{"formula": "AlZn3La12", "sg": "P4/mmm, No. 123", "xc": "PET-MAD-S 1.6 (machine-learned potential)", "remark": "without LO-TO splitting", "highest-frequency Γ mode without LO–TO splitting [1/cm]": 194}
{"formula": "IrTi3N", "sg": "Pm-3m, No. 221", "xc": "r2SCAN meta-GGA", "remark": "without LO-TO splitting", "highest-frequency Γ mode without LO–TO splitting [1/cm]": 675}
{"formula": "Mo5MgS8", "sg": "F-43m, No. 216", "xc": "MACE-MPA-0 (machine-learned potential)", "remark": "without LO-TO splitting", "highest-frequency Γ mode without LO–TO splitting [1/cm]": 518}
{"formula": "Au2Ca", "sg": "P6/mmm, No. 191", "xc": "GGA-PBEsol", "remark": "without LO-TO splitting", "highest-frequency Γ mode without LO–TO splitting [1/cm]": 144}
{"formula": "MnFe2Cd", "sg": "P4/mmm", "xc": "r2SCAN meta-GGA", "remark": "without LO-TO splitting", "highest-frequency Γ mode without LO–TO splitting [1/cm]": 249}
{"formula": "CH4N2O", "sg": "P21212", "case": "at 1 GPa", "xc": "r2SCAN+D3(BJ)", "remark": "without LO-TO splitting", "highest-frequency Γ mode without LO–TO splitting [1/cm]": 3598}
{"formula": "ZrBi2CaO6", "sg": "R3, No. 146", "xc": "MACE-MPA-0+D3(BJ) (machine-learned potential)", "remark": "without LO-TO splitting", "highest-frequency Γ mode without LO–TO splitting [1/cm]": 621}
{"formula": "ZrCu", "sg": "Pm-3m, No. 221", "case": "uniaxially strained by +1.5% along [111]", "xc": "MACE-MPA-0 (machine-learned potential)", "remark": "without LO-TO splitting", "highest-frequency Γ mode without LO–TO splitting [1/cm]": 134}